Calculated properties

Ag3FeV2O8 in C2/c was studied in Boltzmann equation in r²SCAN (remark: without scattering by spins), where its κph anisotropy (most conductive over least conductive direction) at T = 300 K in r2SCAN equals 1.43, its minimum over directions of the r2SCAN lattice thermal conductivity (LTC) at 300 K equals 0.75 W/m-K and its average κL at 300 K (BTE, r2SCAN) equals 0.91 W/m-K.
Within r²SCAN, K3GaS3 in P2_1/c is found to have an electronic contribution to the dielectric constant of 3.40, a wavenumber of the lowest optical phonon at the Γ point of 25 cm-1, a highest zone-centre vibrational frequency including the LO shift of 386 cm-1 and an average polar-mode frequency ⟨ω⟩ of 60 cm-1.
CuCd2InS4 in I-42m was studied in GGA-PBEsol, where its volume per atom equals 23 Å3/atom.
AgTaWO6 in R3 was studied in r²SCAN+rVV10, where its magnetic moment per atom equals 0.0 Bohr magnetons per atom.
ZrCoP in Pnma was studied in Meep, on r²SCAN+rVV10, where its extinction ratio of the wire-grid polariser at a wavelength of 193 nm equals 26.9 dB and its transmittance of the wire-grid polariser at a wavelength of 193 nm equals 29 %.
Within r²SCAN+U, Y5Mo2O12 in C2 is found to have a maximum atomic magnetic moment μ_max of 0.71 μB, a Js of 0.05 T and an E(lowest non-FM order) − E(FM) of 116 meV per magnetic atom.
The (10-11) surface of Rb2Te2 in P-62m was studied in r²SCAN+D3, where its surface formation energy equals 0.3 J m⁻².
CoOs in Pmma was studied in r²SCAN, where its magnetic moment per atom equals 0.0 Bohr magnetons per atom.